First-principles data

- tetragonal Ta5Cr4Mo (space group P4/mmm), constrained to the Ta5W4Mo lattice: HSE06 density of states within about 0.2 eV of the Fermi level 0.957 states/eV per atom
- monoclinic Sc3Au2Ga4 (space group C2/m): r2SCAN-L density of states within about 0.2 eV of the Fermi level 0.524 states/eV per atom
- orthorhombic Ru3Co3Ni2 (space group Immm), constrained to the Fe3Co3Ni2 lattice: PBEsol density of states within about 0.2 eV of the Fermi level 1.498 states/eV per atom, spin polarisation near the Fermi level -33.87 %, largest spin moment on one atom 1.217 μB
- orthorhombic TiGa2 (space group Cmmm): vdW-DF3-opt1 density of states within about 0.2 eV of the Fermi level 0.410 states/eV per atom
- cubic Ba6MgPbO2 (space group Fm-3m), +1% (001) biaxial strain: AM05 density of states within about 0.2 eV of the Fermi level 0.978 states/eV per atom
- triclinic Cd8GaSi (space group P1), constrained to the In8GaSi lattice: PBEsol density of states within about 0.2 eV of the Fermi level 0.389 states/eV per atom
- tetragonal W2Pt3 (space group I4/mmm): BEEF-vdW density of states within about 0.2 eV of the Fermi level 0.834 states/eV per atom
- Ag2Zn3In3 (space group R32): r2SCAN (remark: doubtful) density of states within about 0.2 eV of the Fermi level 0.205 states/eV per atom
- orthorhombic CrMnAs2 (space group Pmn21), +1% biaxial strain parallel to (100), zero out-of-plane strain: PBEsol density of states within about 0.2 eV of the Fermi level 0.500 states/eV per atom, spin polarisation near the Fermi level -35.68 %, largest spin moment on one atom 2.154 μB, energy relative to the unstrained cell 3.265 meV/atom, mean in-plane stress, positive in tension 3.751 GPa
- rhombohedral InB4N2P3 (space group R3m): SOGGA density of states within about 0.2 eV of the Fermi level 0.126 states/eV per atom
- monoclinic NiNb2Se6 (space group C2/m): PBEsol density of states within about 0.2 eV of the Fermi level 0.256 states/eV per atom
- trigonal HfNbS3Te (space group P3m1): HSE06 (remark: doubtful) density of states within about 0.2 eV of the Fermi level 0.321 states/eV per atom
- MoAu (space group Pm-3m): r2SCAN density of states within about 0.2 eV of the Fermi level 1.451 states/eV per atom, mean Fermi velocity 3.683 10⁵ m/s
- cubic HfNbMnFe (space group F-43m): PBEsol density of states within about 0.2 eV of the Fermi level 0.431 states/eV per atom, mean Fermi velocity 2.761 10⁵ m/s, shear modulus (Hill average) 86.36 GPa, Young's modulus (Hill average) 228.2 GPa, elastic constant C11 400.3 GPa, elastic constant C12 119.3 GPa
- orthorhombic zirconium monosilicide (space group Cmmm): PBEsol density of states within about 0.2 eV of the Fermi level 0.471 states/eV per atom, mean Fermi velocity 4.751 10⁵ m/s
- hexagonal Pt2GeSi2 (space group P63/mmc), constrained to the Pt2SnSi2 lattice: LDA density of states within about 0.2 eV of the Fermi level 0.377 states/eV per atom
- orthorhombic FePtNi (space group Amm2): r2SCAN density of states within about 0.2 eV of the Fermi level 0.656 states/eV per atom, spin polarisation near the Fermi level -53.93 %, largest spin moment on one atom 3.170 μB
- cubic Fe4PtPd (space group F-43m), collinear uudd ordering: r2SCAN density of states within about 0.2 eV of the Fermi level 0.860 states/eV per atom, largest spin moment on one atom 2.524 μB, energy relative to the parallel start 386.3 meV per Fe atom
- cubic MgTaCu4 (space group F-43m): LDA density of states within about 0.2 eV of the Fermi level 0.711 states/eV per atom
- cubic DyPtPb (space group F-43m), constrained to the DyAuPb lattice: PBEsol density of states within about 0.2 eV of the Fermi level 3.625 states/eV per atom, mean Fermi velocity 0.918 10⁵ m/s, spin polarisation near the Fermi level -70.55 %, largest spin moment on one atom 4.751 μB
- Au2ClF3 (space group C2), +3.6% shear strain between [001] and [010]: rVV10 density of states within about 0.2 eV of the Fermi level 0.384 states/eV per atom, energy relative to the unstrained cell 0.067 meV/atom, shear stress 0.103 GPa
- tetragonal Ir3Co (space group I4/mmm), ε_[001] = +2%, uniaxial: PBEsol density of states within about 0.2 eV of the Fermi level 1.210 states/eV per atom, mean Fermi velocity 4.297 10⁵ m/s, spin polarisation near the Fermi level -0.06 %, largest spin moment on one atom 0.997 μB, orbital moment of the most magnetic element 0.007 μB, energy relative to the unstrained cell 6.723 meV/atom
- NiIrGe2 (space group P21/m): TM density of states within about 0.2 eV of the Fermi level 0.352 states/eV per atom
- trigonal Hf3B2N (space group P-3m1), ε_[0001] = -2.4%, uniaxial: rev-vdW-DF2 density of states within about 0.2 eV of the Fermi level 0.261 states/eV per atom